Computed values

crystal  case  theory  Al-O bond length in the transition state (breaking bond) [Å]  imaginary frequency of the transition state (magnitude, rigid slab) [cm^-1]  ZPE correction to the forward barrier [eV]
Al(acac)(CH3)2* → Al(CH3)2* + acac* on Mo(111)  acac: acetylacetonate  rev-vdW-DF2  2.89  58  0.01